| Formula | System | Method | Remark | Result |
|---|---|---|---|---|
| near-interfacial V_O defect with one F atom added, a-Al₂O₃ on a-InGaZnO₄ | 1.2 Å into the amorphous Al2O3 from interface 1 | DFT (r2SCAN) | one site in one model; includes a wider rearrangement of the stack; a lower structure may be missing; not checked against measurements | binding energy (positive if bound) relative to a free F atom (Fermi level at the VBM of amorphous InGaZnO4) 3.04 eV; binding energy (positive if bound) relative to a free F atom (Fermi level at mid-gap of amorphous InGaZnO4) 3.80 eV; binding energy (positive if bound) relative to a free F atom (Fermi level at the CBM of amorphous InGaZnO4) 4.55 eV |
| Sn on Ga's site with added F near the interface of amorphous SiO2 on amorphous InGaZnO4 (model 2) | 2.5 Å into the amorphous InGaZnO4 from interface 1 | hybrid DFT (HSE06) | one site in one model; includes a wider rearrangement of the stack; its depth differs with its charge; not checked against measurements | binding energy (positive if bound) relative to a free F atom (Fermi level at the VBM of amorphous InGaZnO4) 2.12 eV |
| an O vacancy with added F near the interface of amorphous Al2O3 on amorphous In3GaZn2O8 | 5.2 Å into the amorphous Al2O3 from interface 1 | HISS | one site in one model; not checked against measurements | binding energy (positive if bound) relative to a free F atom (charge +1 before and after) 7.43 eV |
| near-interfacial V_O defect with one F atom added, a-HfO₂ on a-InGaZnO₄ | 6.3 Å into the amorphous InGaZnO4 from interface 1 | hybrid DFT (HSE06) | one site in one model; a nearby site is lower; a lower state of another sort isn't counted; a lower structure may be missing; not checked against measurements | binding energy (positive if bound) relative to a free F atom (Fermi level at the VBM of amorphous InGaZnO4) 2.61 eV; binding energy (positive if bound) relative to a free F atom (Fermi level at mid-gap of amorphous InGaZnO4) 3.93 eV |